Computed values

1. D022 VPd3, +2% biaxial strain parallel to (001), zero out-of-plane strain: PBEsol lowest optical phonon at the zone centre (negative if imaginary) 127.7 cm⁻¹
2. strontiofluorite (strontium fluoride), [001], [110] shear strain component = +4.5%: PBEsol lowest optical phonon at the zone centre (negative if imaginary) 199.7 cm⁻¹, mean lattice thermal conductivity at 300 K 7.427 W/(m K), mean lattice thermal conductivity at 300 K with a single isotope of each element 7.438 W/(m K); vs experiment: unstrained SrF2 (cubic, Fm-3m): thermal conductivity = 8.3 W/(m K) (single crystal, 300 K)
3. LaNiBi2 [P4/nmm, tetragonal]: r2SCAN lowest optical phonon at the zone centre (negative if imaginary) -41.65 cm⁻¹
4. PdCu2Sn2 [P-6m2, hexagonal]: LDA lowest optical phonon at the zone centre (negative if imaginary) 43.44 cm⁻¹
5. Rb2CaCl2I2 [I4/mmm], +2% biaxial strain in the (001) plane: LDA lowest optical phonon at the zone centre (negative if imaginary) 31.77 cm⁻¹, mean electronic relative permittivity 3.162, long-wavelength refractive index (mean over directions) 1.778, birefringence (extraordinary less ordinary index) 0.052
6. ordered Cs0.5Rb0.5Cl [P4/mmm, tetragonal]: r2SCAN lowest optical phonon at the zone centre (negative if imaginary) 48.24 cm⁻¹, mean lattice thermal conductivity at 300 K 0.883 W/(m K), lattice thermal conductivity across the c axis at 300 K 0.944 W/(m K), lattice thermal conductivity along the c axis at 300 K 0.760 W/(m K), mean lattice thermal conductivity at 300 K with a single isotope of each element 0.884 W/(m K)
7. Hg3ZnSeTe3 [Pmm2, orthorhombic], (001) plane strained biaxially by +1.6%: PET-OMAD-S (machine-learned potential) lowest optical phonon at the zone centre (negative if imaginary) 19.38 cm⁻¹
8. Mn3Pt2 [P4/mmm, tetragonal], +2% axial strain in the [100] direction: PBEsol (remark: not the ground state; doubtful) lowest optical phonon at the zone centre (negative if imaginary) 51.46 cm⁻¹